Co(CH<sub>2</sub>CHCH<sub>2</sub>)(CO)<sub>3</sub>(g) + 3 H<sub>2</sub>O<sub>2</sub>(g) = Co(s) + 3 CO<sub>2</sub>(g) + 3 CO(g) + (11/2) H<sub>2</sub>(g) | optB88-vdW//rev-vdW-DF2 (remark: this method missed its lab check, putting depositions too far uphill) | electronic reaction energy -5.41 eV | reaction free energy with each gas at 1 bar (200 °C) -10.99 eV | reaction free energy with each gas at 1 bar (300 °C) -11.91 eV | reaction free energy with each gas at 1 bar (400 °C) -12.83 eV